1. chemisorbed H atom on cyclopentadienyl-modified Ru(10-15) (1.8 ligands/nm²), slab cell with a surface area of 1.69 nm²: r2SCAN+rVV10//rev-vdW-DF2 (remark: the same calculation in rev-vdW-DF2 missed its lab check on clean surfaces; the clean surface's cell may differ in width) change in adsorption energy from the clean surface (positive if weaker) 0.00 eV
2. I* on Rh(111) precovered with 1.3 hfac/nm², 1.57 nm² cell, hfac: hexafluoroacetylacetonate: r2SCAN+rVV10//rev-vdW-DF2 (remark: the same calculation in rev-vdW-DF2 missed its lab check on clean surfaces; the slab's lower magnetic state isn't used; the clean surface's cell may differ in width) change in adsorption energy from the clean surface (positive if weaker) -0.07 eV
3. SiH3SiHSiH3 on the Si-terminated (110) surface of Mo3Si precovered with 8.9 Cl/nm², slab cell with a surface area of 1.35 nm²: rev-vdW-DF2 (remark: this method missed its lab check on clean surfaces; the layer rearranges into a higher form than its reference, and a lower one may exist; an adsorbate has partly split) change in adsorption energy from the clean surface (positive if weaker) 2.46 eV
4. HCHO on (CH3)3CN-precovered Mo(110) (2.9 (CH3)3CN/nm²), slab cell with a surface area of 1.75 nm²: optB88-vdW//rev-vdW-DF2 (remark: the same calculation in rev-vdW-DF2 missed its lab check on clean surfaces; the clean surface's cell may differ in width) change in adsorption energy from the clean surface (positive if weaker) 0.21 eV